Simulation summary

Co2Au3In3 (space group P3m1, #156), +3% uniaxial deformation along [0001] | LDA | density of states within about 0.2 eV of the Fermi level 0.538 states/eV per atom | spin polarisation near the Fermi level -18.04 % | largest spin moment on one atom 1.513 μB | uniaxial stress, positive in tension 0.273 GPa
FeCoPtNi (space group Pmmm) | LDA (VWN) | density of states within about 0.2 eV of the Fermi level 0.791 states/eV per atom | mean Fermi velocity 3.500 10⁵ m/s | spin polarisation near the Fermi level -33.38 % | largest spin moment on one atom 2.788 μB
TiPtSe4 (space group P2/m, #10), at 4 GPa | LDA (remark: doubtful) | density of states within about 0.2 eV of the Fermi level 0.307 states/eV per atom
ordered W0.5Mo0.5Co3 (space group P-6m2, #187), (0001) biaxial strain, ε = -1% | RPBE | density of states within about 0.2 eV of the Fermi level 0.773 states/eV per atom | spin polarisation near the Fermi level -1.85 % | largest spin moment on one atom 0.303 μB
Heusler LiAg2In, [111] axis strained by +2%, remaining dimensions unchanged | LDA | density of states within about 0.2 eV of the Fermi level 0.283 states/eV per atom | mean Fermi velocity 12.20 10⁵ m/s
FeCoB (space group Ima2, #46), (001) biaxial strain, ε = +1.5% | LDA (remark: doubtful) | density of states within about 0.2 eV of the Fermi level 0.797 states/eV per atom
Pd2Ni2GeSi3 (space group Pm, #6) | r2SCAN | density of states within about 0.2 eV of the Fermi level 0.252 states/eV per atom
Bi2Sb2As3Br3 (space group Cm, #8), -2.4% uniaxial deformation along [010] | LDA | density of states within about 0.2 eV of the Fermi level 0.263 states/eV per atom
MoN (space group P6_3/mmc, #194) | r²SCAN+rVV10 | density of states within about 0.2 eV of the Fermi level 0.352 states/eV per atom
PtPd2NiSi4 (space group Pm, #6) | TPSS | density of states within about 0.2 eV of the Fermi level 0.279 states/eV per atom
WTi2 (space group I4/mmm), +1.5% biaxial strain in the (001) plane | TPSS | density of states within about 0.2 eV of the Fermi level 1.754 states/eV per atom | mean Fermi velocity 2.582 10⁵ m/s
CuTlC2O6 (space group R-3, #148) | LDA+U | density of states within about 0.2 eV of the Fermi level 0.390 states/eV per atom | spin polarisation near the Fermi level -60.73 % | largest spin moment on one atom 0.353 μB
LiRh2As (space group Fm-3m, #225), at 3 GPa | optB88-vdW | density of states within about 0.2 eV of the Fermi level 0.592 states/eV per atom | mean Fermi velocity 2.643 10⁵ m/s
hcp Sn (space group P6_3/mmc, #194) | optB88-vdW | density of states within about 0.2 eV of the Fermi level 0.553 states/eV per atom
rock-salt AlP | PBEsol+D3 | density of states within about 0.2 eV of the Fermi level 0.321 states/eV per atom | mean Fermi velocity 6.685 10⁵ m/s
NbSe2, sheet, +2.4% uniaxial strain in its plane, at right angles to a shortest lattice vector | revPBE | density of states within about 0.2 eV of the Fermi level 0.941 states/eV per atom | energy relative to the unstrained cell 4.518 meV/atom | uniaxial stress, positive in tension 1.769 N/m
Ti3Co3GeSi2 (space group P-62m) | rVV10 | density of states within about 0.2 eV of the Fermi level 0.782 states/eV per atom
Fe3NiB4 (space group Imm2, #44), +2.4% equibiaxial strain in (010), other strain components zero | PBEsol | density of states within about 0.2 eV of the Fermi level 0.550 states/eV per atom | spin polarisation near the Fermi level -56.53 % | largest spin moment on one atom 1.470 μB | energy relative to the unstrained cell 18.34 meV/atom | mean in-plane stress, positive in tension 14.98 GPa
Zn3Sb2 (space group Pn-3m, #224), at 3 GPa | r2SCAN (remark: doubtful) | density of states within about 0.2 eV of the Fermi level 0.249 states/eV per atom
VAlO3 (space group R32, #155), +2% uniaxial deformation along [11-20] | revPBE | density of states within about 0.2 eV of the Fermi level 0.496 states/eV per atom | spin polarisation near the Fermi level 100 % | largest spin moment on one atom 1.822 μB
WReO6 (space group P4/mmm), at 4 GPa | PBEsol | density of states within about 0.2 eV of the Fermi level 0.162 states/eV per atom
Pd2AuBi (space group Fm-3m, #225) | PBE | density of states within about 0.2 eV of the Fermi level 0.343 states/eV per atom | mean Fermi velocity 8.360 10⁵ m/s
AgPd2Sn (space group F-43m, #216) | RPBE | density of states within about 0.2 eV of the Fermi level 0.428 states/eV per atom | mean Fermi velocity 8.594 10⁵ m/s
TaSnS3Se, sheet, in-plane strain: -1%, biaxial | LDA | density of states within about 0.2 eV of the Fermi level 0.411 states/eV per atom